Calculated properties

In3GaN3Sb [R3m] by r²SCAN-L (remark: doubtful: it includes the strain energy of another functional's geometry) => E_form 0.01 eV per atom
rhombohedral Be2STe4Zn3 [R3m] by hybrid DFT (HSE06) (remark: doubtful: it includes the strain energy of another functional's geometry) => E_form -0.56 eV per atom
orthorhombic N2NiPb2 [Fmmm] by DFT (PBEsol) (remark: doubtful: it relaxed to a cell whose proportions differ from the given one's by over 8%) => E_form 0.60 eV per atom
trigonal BPdTi [P-3m1] by DFT (PBEsol) => E_form -0.76 eV per atom
Na4HgSb2 [R-3m] by WC (remark: doubtful: it includes the strain energy of another functional's geometry) => E_form -0.35 eV per atom
Heusler Co2MnTi [Fm-3m] by PET-OMat-S (machine-learned potential) => E_form -0.30 eV per atom
rhombohedral C4Ti4V3Zr [R3m] by AM05 (remark: doubtful: it includes the strain energy of another functional's geometry) => E_form -0.54 eV per atom
ScTiSnN [P-6m2] by hybrid DFT (HSE06) (remark: doubtful: it includes the strain energy of another functional's geometry) => E_form -1.23 eV per atom
rhombohedral Fe2NiTe3 [R-3c] by SevenNet-0 (machine-learned potential) => E_form -0.09 eV per atom
monoclinic GeSSeSn [Cm] by DFT (PBEsol) => E_form -0.36 eV per atom
orthorhombic GaNb [Cmmm] by hybrid DFT (HSE06) (remark: doubtful: it includes the strain energy of another functional's geometry) => E_form -0.34 eV per atom
orthorhombic Cu2S2SeSn [Cmc21] by r²SCAN+rVV10 => E_form -0.42 eV per atom